| Compound | Symmetry | Case | Method | Remark | Result |
|---|---|---|---|---|---|
| AlB3P4 | R3m | S_P (site 3 of 4), 1 in every 16 substituted | r²SCAN | - | substitution energy E_sub -0.43 eV |
| LiZrPdIn | F-43m | Pb_In, 1 in every 8 substituted | r2SCAN+rVV10+SOC | - | substitution energy E_sub 0.85 eV |
| Mg2Cd2S3Te | P3m1 | - | vdW-DF2 | doubtful: the gap is so narrow that the bands may be crossed or inverted | theoretical lowest direct bandgap 0.086 eV |
| ScAg8 | I4/mmm | (110) surface plane, 6.1 Å thin film | GGA-PBEsol | - | DOS within ~0.2 eV of E_F 0.464 states/eV per atom |
| Sc4RhPd2Au | R-3m | (10-10) surface plane, 5.3 Å thin film | HSE | - | theoretical band gap E_g 0.00 eV |
| Ta5Mo4Co | P4/mmm | (110) surface plane, 6.8 Å thin film | MACE-MPA-0 (machine-learned potential) | - | specific surface energy 2.62 J/m2 |
| Mg3Y3CuGe2 | P-62m | neutral H interstitial, 27-atom cell | SCAN+rVV10 | - | DOS within ~0.4 eV of E_F 0.381 states/eV per atom |
| Zn3In2Ge3N8 | Cmm2 | neutral V_Zn (2-fold site), calculated in a cell of 32 atoms | r²SCAN | doubtful: the cell, or its vacuum, may be too small for this result | DOS within ~0.4 eV of E_F 0.063 states/eV per atom |
| PdAu3In2 | C2/m | Li_Au (next to 8 Au, 3 In and 1 Pd), 1 in every 18 substituted | r²SCAN | - | atomic volume change ΔΩ/Ω_0 -1.006 % |
| CaTiO3 | Imma | As substituting for O (4-fold site), 1 in 24 | GGA-PBEsol | - | total spin moment m_s of the cell 1 Bohr magnetons; largest local magnetic moment (spin contribution) 0.328 Bohr magnetons |
| Cs2TaF2Br4 | C2/m | - | HSE | - | theoretical band gap E_g 0.00 eV |
| InAlSe3 | - | two-dimensional crystal | LDA | doubtful | ionization potential 6.35 eV |
| IrCo4Pt | P-3m1 | (10-10) surface plane, 4.5 Å thin film | r²SCAN | - | electron work function 4.74 eV |
| HgZn3STe3 | P3m1 | - | r²SCAN | - | ΔE_f -0.49 eV atom⁻¹ |
| PdGa4Al | I4/mcm | Cd_Al, with 12.5% cadmium | rVV10 | - | DOS within ~0.4 eV of E_F 0.304 states/eV per atom |
| pyrite-type CdSe2 | Pa-3 | - | MACE-MPA-0 (machine-learned potential) | - | volume per atom 25.8 A^3/atom |